DFT results

| Crystal | Space group | System | Theory | Remark | Result |
|---|---|---|---|---|---|
| ferroelectric lithium tantalate | R3c | Hf substituting for Ta | HSE06 | spin-orbit coupling matters here, and is left out; less sure for a partly filled d or f shell; the host's gap is unsure | transition level above valence band (+3/-1) 1.09 eV; transition level below conduction band (+3/-1) 4.40 eV |
| AlN | P63mc | recoiling Al atom, wurtzite structure, bonded to 4 N, 192-atom cell at 0 K, kicked along [-0.7 1 -0.3 0.12], 50° from pointing at a bonded neighbour, on a line that passes 0.8 Å from the Al atom 3.0 Å ahead | r2SCAN molecular dynamics | - | farthest excursion of the struck atom (after a recoil of 11.9 eV) 1.87 Å; farthest excursion of the struck atom (after a recoil of 14.3 eV) 2.05 Å; farthest excursion of the struck atom (after a recoil of 17.2 eV) 2.22 Å; farthest excursion of the struck atom (after a recoil of 20.6 eV) 2.39 Å; farthest excursion of the struck atom (after a recoil of 24.8 eV) 2.60 Å; farthest excursion of the struck atom (after a recoil of 29.7 eV) 2.83 Å |